{"compound": "Mg3CdZn2Se6", "space_group": "P3m1", "system": "+1.12% shear strain between [1-100] and [0001]", "method": "PBE", "remark": "doubtful", "mean high-frequency relative permittivity": 5.947, "directionally averaged long-wavelength refractive index": 2.439}
{"compound": "MgCdSSe", "space_group": "P3m1", "method": "HSE06@PBE", "computed band gap Eg [eV]": 2.19}
{"compound": "CdMnTe2", "space_group": "Cm", "system": "+0.75% biaxial strain in the (001) plane", "method": "PBEsol", "maximum first-shell Cd–neighbour separation r_max [angstrom]": 2.816, "ε⊥ (normal to the (001) plane) [%]": -0.717}
{"compound": "Al2PSb", "space_group": "P3m1", "method": "HSE06", "computed min. direct gap [eV]": 1.204}